Calculated properties

formula & space group & system & theory & remark & result & lab value \\
\hline
GeC4Si3 & P3m1 & at 5 GPa & DFT-PBE & - & electron effective mass m* 0.50 m_e & - \\
Al$_9$CdMnMo & P$\bar{6}$m2, #187 & - & PET-OMat-S (machine-learned potential) & - & C44 2.30 GPa; ν (Hill average) 0.430 & - \\
wurtzite InSb & - & - & MACE-MPA-0+D3(BJ) (machine-learned potential) & - & G$_{VRH}$ 17.65 GPa; aggregate Young's modulus Y (VRH) 46.73 GPa; C11 68.61 GPa; C12 38.84 GPa; C13 25.10 GPa; C33 81.77 GPa & InSb (zincblende, F-43m): shear modulus = 24.2 GPa (isotropic polycrystal average), Young's modulus = 61.9 GPa (isotropic polycrystal average) \\
RuNi2Ga & Fm-3m & - & WC & - & total magnetic moment per atom 0.28 μB per atom & - \\
CdS & P6$_3$mc, #186 & - & DFT-r2SCAN & - & electron effective mass m* 0.14 m_e & CdS (phase not stated): electron mass = 0.2 m_e (isotropic) \\
K3Na3CoO4 & P63mc & - & DFT-r2SCAN & - & max. atomic spin moment m$_s$ 2.550 Bohr magnetons & - \\
AlInSc$_2$N$_4$ & Cmmm, #65 & +1% [100] uniaxial strain & LAK & doubtful & electron effective mass m* 0.37 m_e & - \\
SiPb & Fm$\bar{3}$m, #225 & - & DFT-PBE & - & cell volume per atom 25.2 Å^3/atom & - \\